- TiAlN2 (I41/amd, tetragonal), V_N–S complex: DFT-r2SCAN (remark: not checked against measurements; the small cell strains the interstitial, raising its energy) log10 of the vacancy-to-host-atom ratio at which half of the sulfur is trapped at 100 °C -86.7, log10 of the vacancy-to-host-atom ratio at which half of the sulfur is trapped at 400 °C -48.0, log10 of the vacancy-to-host-atom ratio at which half of the sulfur is trapped at 800 °C -30.0
- ZrSi2 (Cmcm), S trapped at a vacancy of Si, the lowest of the inequivalent Si sites: DFT-r2SCAN (remark: not checked against measurements; includes the vacancy's move to another kind of site) log10 of the vacancy-to-host-atom ratio at which half of the sulfur is trapped at 100 °C -49.7, log10 of the vacancy-to-host-atom ratio at which half of the sulfur is trapped at 400 °C -27.6, log10 of the vacancy-to-host-atom ratio at which half of the sulfur is trapped at 800 °C -17.3
- IrO2 (P42/mnm), S trapped at a vacancy of Ir: PBEsol on rescaled r²SCAN geometries (remark: not checked against measurements) log10 of the vacancy-to-host-atom ratio at which half of the sulfur is trapped at 100 °C -64.4, log10 of the vacancy-to-host-atom ratio at which half of the sulfur is trapped at 400 °C -36.0, log10 of the vacancy-to-host-atom ratio at which half of the sulfur is trapped at 800 °C -22.9